| Compound | Case | Theory | Remark | Result |
|---|---|---|---|---|
| thermal ALD of Ir on Ir(111) from Ir(CH2CHCH2)3, then N2O | doses: 10 Pa for 2 s then 100 Pa for 10 s, with 5 s purges | a mean-field microkinetic model on r2SCAN+rVV10//rev-vdW-DF2 (worse than guessing on published processes) | this model missed its lab check; the precursor already loosens a ligand as it lands; the model has no sink for the precursor's carbon, so any that stays limits growth; self-limited growth | net areal density of Ir atoms added per cycle at 300 °C 3.2 atoms/nm² |
| thermal ALD of IrSi on Si-terminated IrSi(011) (axes b < a < c) from Ir(Me-amd)(CO)2, then SiCl4, then H2 | doses: 10 Pa for 2 s then 100 Pa for 10 s then 100 Pa for 10 s, with 5 s purges, Me-amd: N,N'-dimethylacetamidinate | a mean-field microkinetic model on rev-vdW-DF2 (worse than guessing on published processes) | this model missed its lab check; growth from the precursor alone may be false; the precursor already loosens a ligand as it lands; the model has no sink for the precursor's carbon, so any that stays limits growth; no growth of IrSi, with solid C favoured; that may be false, as this functional puts deposition too far uphill | net areal density of Ir atoms added per cycle at 100 °C 0.00 atoms/nm²; net areal density of Si atoms added per cycle at 100 °C 0.00 atoms/nm² |